DFT results

Compound; Method; Remark; log10(kf/s⁻¹) at 200 °C, per site at unit coverages; log10(kf/s⁻¹) at 300 °C, per site at unit coverages; log10(kf/s⁻¹) at 400 °C, per site at unit coverages
reaction Rh(C2H4)2(Cp)* + O* → Rh(C2H4)2* + cyclo[CH(O)CHCHCHCH]* on Rh(100); harmonic transition-state theory on optB88-vdW//rev-vdW-DF2; "the same calculation in rev-vdW-DF2 missed its lab check on barriers; an adsorbate's ring lies on the surface, and has nearly left its metal; the saddle is only one stage's, and another may be higher; DFT didn't follow the whole path"; -1.2; 1.0; 2.6